First-principles data

formula, system, theory, remark, dipole change Δμ per cell along the outward surface normal (adsorbed-product state minus starting surface) [e Å]
pristine (010) facet of β-phase Ga₂O₃, "etch step CH2F2(g) → CH2F (on 1 O) + F (on 2 Ga), with the surface's O-Ga formed (CH2F2 breaking its C-F bond), 1.37 nm² cell", r2SCAN+rVV10, "the surface is metastable, as it has a lower form", 0.03